DFT results

formula; symmetry; system; functional; result
LiScAu; Cmcm; (100) surface; r2SCAN+rVV10; work function 3.59 eV
Ra2HgSn; Pmma; -; HSE; computed band gap 0.00 eV